With r2SCAN, we obtain for iridium substituted for aluminum at the coincidence interface of IrAl(110) and oxygen-terminated alpha-quartz SiO₂(0001) (one antisite atom per 1.27 nm², 10:6 coincidence of surface cells, 0° rotation, SiO₂ strained by 1.4% and -0.6%) (remark: not checked against measurements; an idealized interface, with no sites tried inside the SiO2; the partner has distorted; the host has moments that may be an artifact; the conductor would break within itself first; the fracture surfaces are metastable; the bare oxygen-rich face may have a lower form) a free-surface segregation energy of an antisite atom from a substitutional site in bulk IrAl to the IrAl fracture surface (negative if bound) of -1.83 eV.